First-principles data

- SiH(CH3)3 adsorbed on Mo(110): detailed balance with unit sticking on rev-vdW-DF2 (remark: this method missed its lab check on binding energies; some starts fell apart, so it may be short-lived) log10(k_d/s⁻¹) for desorption at 200 °C 11.4, log10(k_d/s⁻¹) for desorption at 300 °C 12.1, log10(k_d/s⁻¹) for desorption at 400 °C 12.6
- cyclo-CH2CH2CH2CH2CHCH_ads at the Ru(0001) surface: detailed balance with unit sticking on rev-vdW-DF2 (remark: this method missed its lab check on binding energies) log10(k_d/s⁻¹) for desorption at 200 °C 1.4, log10(k_d/s⁻¹) for desorption at 300 °C 4.2, log10(k_d/s⁻¹) for desorption at 400 °C 6.1
- adsorbed MoCl5 on Si-terminated tetragonal MoSi2(112): detailed balance with unit sticking on r²SCAN+rVV10//rev-vdW-DF2 (remark: the same calculation in rev-vdW-DF2 missed its lab check on binding energies; some starts fell apart, so it may be short-lived) log10(k_d/s⁻¹) for desorption at 200 °C -20.7, log10(k_d/s⁻¹) for desorption at 300 °C -13.9, log10(k_d/s⁻¹) for desorption at 400 °C -9.2